{"compound": "ordered Hf0.5Ti0.5Se2", "space_group": "C2/m, No. 12", "system": "2D form, 1 layer", "method": "DFT-PBE", "remark": "doubtful", "DOS within ~0.2 eV of EF [states/eV per atom]": 0.177}
{"compound": "iron orthoniobate (FeNbO4)", "space_group": "Cmmm, No. 65", "method": "DFT-PBEsol", "remark": "not the ground state; doubtful", "DOS within ~0.2 eV of EF [states/eV per atom]": 0.282, "spin polarisation near the Fermi level [%]": -27.42}
{"compound": "LiMnAs", "space_group": "P4/nmm, No. 129", "system": "(100)-oriented surface, 7.6 Å film", "method": "DFT (r2SCAN)", "remark": "not the ground state", "DOS within ~0.2 eV of EF [states/eV per atom]": 0.606, "spin polarisation near the Fermi level [%]": 18.27, "max. atomic spin moment ms [Bohr magnetons]": 3.563}
{"compound": "Nb2WCN2", "space_group": "Amm2, No. 38", "method": "DFT-PBE", "DOS within ~0.2 eV of EF [states/eV per atom]": 0.120}
{"compound": "TaSnSe4", "space_group": "P2/m", "system": "sheet, 2 layers", "method": "DFT (LDA)", "DOS within ~0.2 eV of EF [states/eV per atom]": 0.410}
{"compound": "orthorhombic molybdenum digermanide", "system": "(100)-oriented surface, 12.6 Å film", "method": "DFT (LDA)", "DOS within ~0.2 eV of EF [states/eV per atom]": 0.491}
{"compound": "Hf2CN", "space_group": "P4/mmm, No. 123", "method": "DFT (r2SCAN)", "DOS within ~0.2 eV of EF [states/eV per atom]": 0.208, "average band velocity magnitude at EF [10⁵ m/s]": 9.525}
{"compound": "LiMgPdSn-type VFeCoSi", "method": "DFT-PBE", "DOS within ~0.2 eV of EF [states/eV per atom]": 0.496, "average band velocity magnitude at EF [10⁵ m/s]": 1.983, "spin polarisation near the Fermi level [%]": 83.60, "max. atomic spin moment ms [Bohr magnetons]": 1.067}
{"compound": "Ti2NbN3", "space_group": "I4/mmm", "method": "optB86b-vdW", "DOS within ~0.2 eV of EF [states/eV per atom]": 0.447}
{"compound": "W2Co2BAs", "space_group": "Pmn2_1, No. 31", "system": "(100)-oriented surface, 6.8 Å film", "method": "DFT (LDA)", "DOS within ~0.2 eV of EF [states/eV per atom]": 0.938}
{"compound": "L10 FePt", "space_group": "P4/mmm", "system": "(110) surface, 9.5 Å film", "method": "DFT-PBEsol", "DOS within ~0.2 eV of EF [states/eV per atom]": 0.854, "max. atomic spin moment ms [Bohr magnetons]": 3.066}
{"compound": "TiRuNiAl", "space_group": "P4mm, No. 99", "system": "(110)-oriented surface, 4.3 Å film", "method": "DFT-PBE", "DOS within ~0.2 eV of EF [states/eV per atom]": 0.742}